Simulation summary

At the r2SCAN+rVV10 level, monoclinic Ga16PdNi7S32 (001) (C2/m) shows a surface energy of 0.13 J/m². According to r2SCAN, orthorhombic Sn2Zn3O7 (Cmc21) has a shear modulus of 79 GPa and a Young's modulus of 208 GPa. According to HSE06, tetragonal magnesium aluminate (I41/amd) has a calculated band gap of 7.08 eV. According to HSE06 (on a learned potential's structures, which DFT didn't relax again where its forces were small, with any size correction from that potential's own relaxations, and in HSE06's lattice), orthorhombic ordered Ga0.5Al1.5O3 (Imma) (ion: Cu, by: interstitial, directions: 1) has a migration barrier for interstitial Cu along the easiest path, by HSE06 of 3.80 eV. According to r2SCAN, trigonal In3Nb3Ta12N7 (P-31m) has a formation energy of -0.83 eV per atom. According to r2SCAN, tetragonal WTa2B2 (201) (P4/mbm) has a surface energy of 3.39 J/m². At the r2SCAN+rVV10 level, monoclinic Al2Ga2SiSb2Te (C2) shows a volume of 27.4 Å³ per atom. At the r2SCAN level, tetragonal OsW8Si18 (I4/mmm) shows a bulk modulus of 234 GPa. According to r2SCAN+U, triclinic V4SrO10 (P-1) has a density of 3.89 g/cm³ and an energy above competing phases of -8 meV/atom. According to the study of a defect (r2SCAN, against HSE06's band edges), a Ni-on-Cu substitution in orthorhombic Cu2AgPS4 (Pmn21) has a defect's formation energy in mid-gap, under the growth that favours it of 0.62 eV. At the r2SCAN level, rhombohedral GaLuSr3O6 (11-20) (R-3c) shows an ionization energy of 3.83 eV. At the r2SCAN+rVV10 level, orthorhombic AgBi2O6P (Pna21) shows a volume of 14.3 Å³ per atom.